Computed values

[harmonic transition-state theory on r²SCAN+rVV10//rev-vdW-DF2] reaction Ru(C2H5)Cp(CO)2* → RuCp(CO)2* + C2H5* on Ru(0001) precovered with 1.3 (Cp) per nm², cell cross-section 1.59 nm^2 (remark: the same calculation in rev-vdW-DF2 missed its lab check on clean surfaces' barriers; may be too fast, as any rise to the separated fragments isn't counted): log10 of the forward rate constant in s⁻¹ (200 °C) = 9.2, log10 of the forward rate constant in s⁻¹ (300 °C) = 9.8, log10 of the forward rate constant in s⁻¹ (400 °C) = 10.2, log10 of the reaction probability per collision from the gas (300 °C, if the layer doesn't block it) = 0.0
[harmonic transition-state theory on r²SCAN+rVV10//rev-vdW-DF2] the reaction Mo((CH3)3CN)(N(CH3)2)2* → Mo((CH3)3CN)(N(CH3)2)* + N(CH3)2* on Mo(321) (remark: the same calculation in rev-vdW-DF2 missed its lab check on barriers): log10 of the forward rate constant in s⁻¹ (200 °C) = 10.5, log10 of the forward rate constant in s⁻¹ (300 °C) = 11.0, log10 of the forward rate constant in s⁻¹ (400 °C) = 11.3
[harmonic transition-state theory on RPBE//rev-vdW-DF2] reaction Rh(CH₂CHCH₂)₃* + H* → Rh(CH₂CHCH₂)₂* + CH₃CHCH₂* on the Rh(111) surface (remark: only an estimate, as no saddle converged): log10 of the forward rate constant in s⁻¹ (200 °C, per site at unit coverages) = 9.0, log10 of the forward rate constant in s⁻¹ (300 °C, per site at unit coverages) = 9.6, log10 of the forward rate constant in s⁻¹ (400 °C, per site at unit coverages) = 10.1, log10 of the backward rate constant in s⁻¹ (300 °C, per site at unit coverages) = -3.2
[harmonic transition-state theory on rev-vdW-DF2] Ir(111): cyclo[CCH₂CH₂CHCCHCH₂CH]* → cyclo[CCCH₂CH₂CCHCH₂CH]* + H* (remark: this method missed its lab check on barriers): log10 of the forward rate constant in s⁻¹ (200 °C) = 10.6, log10 of the forward rate constant in s⁻¹ (300 °C) = 11.1, log10 of the forward rate constant in s⁻¹ (400 °C) = 11.4, log10 of the backward rate constant in s⁻¹ (300 °C, per site at unit coverages) = 7.5
[harmonic transition-state theory on optB88-vdW//rev-vdW-DF2] the reaction C6H6* → cyclo[CCHCHCHCHCH]* + H* on Mo/N-terminated β-Mo2N(001) (remark: the same calculation in rev-vdW-DF2 missed its lab check on barriers): log10 of the forward rate constant in s⁻¹ (200 °C) = 1.4, log10 of the forward rate constant in s⁻¹ (300 °C) = 3.4, log10 of the forward rate constant in s⁻¹ (400 °C) = 4.8, log10 of the backward rate constant in s⁻¹ (300 °C, per site at unit coverages) = 6.9, log10 of the reaction probability per collision from the gas (300 °C) = 0.0